Simulation summary

With DFT-PBEsol, we obtain for InFeIr2 [Fm-3m] (on the lattice of MgFeIr2) an elastic constant C12 of 319.0 GPa, an elastic constant C44 of 146.0 GPa, a largest spin moment on one atom of 3.046 μB and a Poisson's ratio (Hill average) of 0.394.
Calculations on tetragonal Nb₂FeIr [P4/mmm, #123] with DFT-PBEsol yield an elastic constant C12 of 200.9 GPa, an elastic constant C13 of 224.4 GPa, an elastic constant C33 of 277.8 GPa, an elastic constant C44 of 95.27 GPa, a largest spin moment on one atom of 1.269 μB and an orbital moment of the most magnetic element of 0.102 μB.